Computed values

crystal, space group, case, functional, remark, result
a-HfO2 with a surface OH coverage of 6.7 per nm², -, "reaction [C2H3O2]* + Ru(tmm)(CO)3 → [C2H3O2]Ru(tmm)(CO)2* + CO (Ru(tmm)(CO)3 = tricarbonyl(trimethylenemethane)ruthenium) at a full inhibitor layer of acetic acid (bound by AcOH + OH* → C2H3O2* + H2O; 6.7 per nm²), less one molecule per cell,, 1.19 nm² periodic slab, gas held at 10 Pa", transition-state theory on HSE06-D3(BJ)//r²SCAN+rVV10, not checked against measurements; an unconfirmed saddle; one patch of a glass that a learned potential made; with estimated vibrations, "Arrhenius activation energy at 250 °C, relative to the adsorbed state 1.74 eV; decadic logarithm of the rate coefficient in s⁻¹ for reaction out of the adsorbed state at 250 °C -3.5; decadic logarithm of the reverse reaction rate constant, k in s⁻¹, at 250 °C 5.8; log10 of the reaction probability at 250 °C -16.8"
amorphous InGaZnO4 with a low mass density of 5.24 g cm⁻³, -, "Zn atom (with a share of the trapped electrons; neighbours O at 1.91 and 2.03 Å; nearest metal Ga at 2.51 Å; 1.72 Å from the defect) at an O vacancy (charge 0; the missing O was bonded to 2 In, 1 Ga and 1 Zn; nearest metals Ga at 1.6 Å, Zn at 1.7 Å, In at 2.5 Å, In at 3.2 Å and Ga at 3.8 Å)", LAK ΔSCF on r²SCAN geometries, not checked against measurements; a learned potential made the glass, Zn 2p core-level binding energy shift relative to the Zn average in the defect-free film 0.13 eV
a 2-atom W cluster on α-cristobalite SiO2(101) with 4.9 single silanols per nm², -, lowest heaped or upright form, r²SCAN+rVV10, -, "min. d(W–W), intracluster 2.11 Å; nearest-neighbor distance to a surface H atom 2.36 Å; total Bader charge of the cluster 0.21 e; net Hirshfeld spin moment of the cluster 0.3 Bohr magnetons; binding energy of the cluster to the surface, relative to the free cluster in the same frozen geometry (positive if bound) 1.30 eV"
clean 2×1 surface of pseudomorphic Si0.75Ge0.25(001) with the Si in-plane lattice parameter (in-plane strain −1.0%), -, "reaction C (adatom) + Si (top layer) → C (top layer) + Si (adatom) (an adatom's exchange into the top layer), slab model with a 2.36 nm² lateral cell", r²SCAN+rVV10, not checked against measurements; one random arrangement of the alloy, energy of the products relative to the reactants -0.12 eV
surface reaction MoO(CH3)Cl2_ads → MoOCl2_ads + CH3_ads over Mo(110), -, -, RPBE//rev-vdW-DF2, "a bond is so stretched that an adsorbate may be little more than its pieces; the barrier may be far too high, as the path may not begin at the reactant's lowest pose; further bonds break past the saddle", activation energy from the adsorbed reactant 0.64 eV
"thermal ALD of Ru on Ru(0001) from Ru(dmpd)2, then H2O", -, "doses: 10 Pa for 2 s then 100 Pa for 10 s, with 5 s purges, dmpd: 2,4-dimethylpentadienyl", a mean-field microkinetic model on r²SCAN+rVV10//rev-vdW-DF2 (worse than guessing on published processes), "this model missed its lab check; the model has no sink for the precursor's carbon, so any that stays limits growth; self-limited growth", net Ru gain per ALD cycle at a substrate temperature of 400 °C 1.5 atoms/nm²
diamond cubic elemental silicon, -, "C interstitial defect (C_i), charge -1, spin 1/2, about Cs symmetry, nucleus: Si with 1 C at 1.80 Å and 3 Si at 2.33 to 2.44 Å, 3.02 Å from the atom with the most spin", HSE06, -, atomic spin population (Voronoi partitioning) 0.016 electrons; PAW-sphere s spin population of the atom 0.007 electrons; atomic p spin population ρp (PAW sphere) 0.004 electrons; integrated d spin density inside the atomic PAW sphere 0.001 electrons
cyclo[C(CH3)CH2CH2CH2CH]* → cyclo[C(CH3)CH2CH2CHCH]* + H* on the Sc/Si-terminated ScSi(010) surface (axes c < a < b), -, -, harmonic transition-state theory on RPBE//rev-vdW-DF2, the program warned about an electronic state, "log₁₀(k_−1/s⁻¹), reverse step, per site with θ = 1 for each reacting adsorbate, T = 300 °C 3.4; log10 of the reactive sticking coefficient at 300 °C -12.6"
amorphous InGaZnO_x (In/Ga/Zn molar ratio 4/2/3), -, "Zn atom (bonded to 4 O; 3.57 Å from the defect) at interstitial H (charge +1; as a hydroxyl; nearest metals Ga at 2.4 Å, Zn at 2.5 Å, In at 2.5 Å, Zn at 2.7 Å and In at 2.7 Å)", r²SCAN, such values missed their lab check; a learned potential made the glass, ⁶⁷Zn NQCC (C_Q) 31.4 MHz; η (EFG) 0.13
germanium (100)-(2×1) surface with one OH group and one hydrogen atom per dimer and the groups lined up on one side of the row, -, "band of the Hf-N stretch of N bonded to two C and Hf (mixed with the rock of CH3 bonded to N; skeletal bend at N bonded to two C and Hf; the 2nd highest in wavenumber of 3 such; one mode per cell) at the reacting site after the step O-H* + Hf(NEtMe)4 → O-Hf(NEtMe)3* + HNEtMe, computational cell 1.3 nm² in area", r²SCAN+rVV10, "not checked against measurements; this method's intensities are noisy on Si and Ge, and weak ones by twofold or more; the product may have lower forms", "integrated IR absorption intensity per cell, polarised along the surface normal 0.0 km/mol"
gaseous RuF(CO)2, -, name: dicarbonylfluororuthenium, CCSD(T)//ωB97X-D3(BJ), not checked against measurements; a ground state's spin is unsure, adiabatic ionization potential 9.22 eV
β-gallium sesquioxide, No. 12, "Ti interstitial defect (Ti_i), under the most favourable growth conditions for the dopant, Δμ_Ti = -3.27 eV relative to the elemental phase", r²SCAN with HSE06 band edges, a lower state may be missing; an unsure finite-size correction; not checked against measurements, "E_f(q = +4, EF = E_VBM) -8.51 eV; E_f(q = +3, EF = E_VBM) -5.45 eV; formation energy for EF in the middle of the band gap -0.12 eV"